[PBEsol] Fe3MnZr2Hf2 (space group P4mm, no. 99), 2/2 SL: calculated energy band gap = 0.00 eV
[DD-RSH-CAM] AuLaO2 (space group P2/c, no. 13): calculated energy band gap = 2.71 eV
[r2SCAN] Ag2SnP2 (space group P-3m1): calculated energy band gap = 0.00 eV
[PBEsol+DMFT] molybdenum monoarsenide (space group I41md, no. 109): calculated energy band gap = 0.00 eV
[r²SCAN+D3(BJ)] MoNb2ZrS8 (space group Cm, no. 8): calculated energy band gap = 0.00 eV
[HSE06] Zn5CdSe3S3 (space group R3, no. 146), 2/2 SL: calculated energy band gap = 2.39 eV
[PBEsol] AlZnAu2Sc4 (space group R-3m, no. 166): calculated energy band gap = 0.00 eV
[LDA] Ir2Ti2SiGe (space group P-6m2, no. 187): calculated energy band gap = 0.00 eV
[r2SCAN] TiAlRu (space group Pmma), 2 + 2 superlattice: calculated energy band gap = 0.00 eV
[HSE06] Mg3ZnSeSTe2 (space group Pmm2), 1 + 1 superlattice: calculated energy band gap = 2.35 eV
[r²SCAN+D3(BJ)] cadmium dibromide, freestanding sheet, bilayer, one layer rotated by 180°, Br directly above Cd: calculated energy band gap = 3.72 eV
[HSE06] Fe6Sc2N (space group P4/mmm): calculated energy band gap = 0.00 eV